[rev-vdW-DF2] Zn3CdSn2O8 (Pm), neutral O interstitial (O(i)), 28 atoms per supercell, pure elements as reference (remark: doubtful: it includes the strain energy of another functional's geometry): formation energy E_f = 1.3 eV
[DFT (PBE)] Ba2OTe (C2/m), neutral missing O atom (v(O)), +0.75% biaxial epitaxial strain on (11-20) (ordered-phase indexing), 36-atom simulation cell, elemental phases as reference (remark: doubtful): formation energy E_f = 4.9 eV
[DFT (PBE)] RbLi2CaSe4 (Cm), neutral Rb interstitial (Rb(i)), 32 atoms per supercell, pure elements as reference (remark: doubtful: it includes the strain energy of another functional's geometry): formation energy E_f = 1.3 eV
[r2SCAN+rVV10] TaMoS2Se2 (P3m1), neutral missing Mo atom (v(Mo)), 24 atoms per supercell, pure elements as reference (remark: doubtful: it includes the strain energy of another functional's geometry): formation energy E_f = 5.9 eV
[DFT (PBE)] CsCl-type cesium hydride, neutral missing H atom (v(H)), 32-atom host supercell, H-rich regime: formation energy E_f = 0.8 eV
[DFT (PBE)] TaSi4C5 (P3m1), neutral O in an interstitial position (O(i)), 40 atoms per supercell, pure elements as reference (remark: doubtful: it includes the strain energy of another functional's geometry): formation energy E_f = -1.1 eV
[r2SCAN meta-GGA] GaSb (P3m1), neutral Ga-on-Sb antisite, 36-atom cell, Sb-rich (remark: doubtful): formation energy E_f = 1.6 eV
[DFT (PBE)] ordered Mg0.5Zn0.5O (R-3m), neutral missing Mg atom (v(Mg)), 28 atoms per supercell, pure elements as reference (remark: doubtful: it includes the strain energy of another functional's geometry): formation energy E_f = 7.4 eV
[DFT-LDA] LaYAl2O6 (R32), neutral missing La atom (v(La)), 40 atoms per supercell, pure elements as reference (remark: doubtful: it includes the strain energy of another functional's geometry): formation energy E_f = 13.6 eV
[DFT (PBEsol)] Ti3PtSi4 (Pm), neutral Ti interstitial (Ti(i)), 32 atoms per supercell, pure elements as reference: formation energy E_f = 1.1 eV
[rev-vdW-DF2] WMoSe3Te (P3m1), neutral missing Se atom (v(Se)) (site 6 of 6), 36 atoms per supercell, pure elements as reference: formation energy E_f = 3.3 eV
[DFT (PBE)] MgRuN2 (R3m), neutral missing N atom (v(N)) (next to 1 Mg and 3 Ru), 28 atoms per supercell, pure elements as reference: formation energy E_f = 0.3 eV
[r2SCAN meta-GGA] Sr3AsBr3 (Pm-3m), neutral missing As atom (v(As)), 28 atoms per supercell, pure elements as reference: formation energy E_f = 4.8 eV
[MACE-MPA-0 (machine-learned potential)] ordered Ta0.25Nb0.75Sb (Pmm2), neutral missing Ta atom (v(Ta)), 32 atoms per supercell, pure elements as reference: formation energy E_f = -0.2 eV
[DFT (PBEsol)] SnSi2Ge3 (P3m1), neutral Si-on-Ge antisite (site 4 of 6), 48-atom cell, from the pure elements: formation energy E_f = 0.1 eV
[SCAN] WMo3S6Se2 (P3m1), neutral O interstitial, 36-atom cell, from the pure elements (remark: doubtful: it includes the strain energy of another functional's geometry): formation energy E_f = -0.1 eV